DFT results

With r²SCAN + T-matrix and Boltzmann transport, we obtain for Na incorporated on the Si sublattice in 4H-SiC (P6₃mc, no. 186) (4H structure, k site of the Si sublattice, defect charge -3, 1e20 defects per cm³, phonon-carrier scattering excluded, isotropic average) (remark: this method missed its lab check on dopants that give free carriers) a lattice thermal conductivity at 300 K (with only the defect's mass change) of 418 W/(m K).
Calculations on the reaction EtOH → OEt* + H* (by O-H scission; EtOH = ethanol) on clean (0001) surface of ruthenium (A = 1.01 nm² per cell) with rev-vdW-DF2//r²SCAN+rVV10 (remark: not checked against measurements) yield a reaction energy (from the separated reactants to the adsorbed products) of -1.49 eV.